Within r2SCAN with a full core hole, an O atom (neighbours Ga at 1.81 Å (which has 4 O), Zn at 1.93 Å (4 O), Zn at 2.00 Å (4 O)) in InGaZnO4 (amorphous) (melt-quench model no. 7, without defects, 1 eV smearing, energy calibration from the experimental ZnO peak position) (remark: such values missed their lab check; a learned potential made the glass) is found to have a photon energy at which the O K-edge absorption cross section first reaches 0.25 Mb of 532.22 eV, an O K-edge XAS intensity-weighted average energy (IWAE, 528–548 eV) of 538.61 eV, an O K-edge XAS peak position (1st of 2 peaks) of 534.4 eV and an O K-edge NEXAFS peak energy (2nd peak out of 2) of 545.3 eV.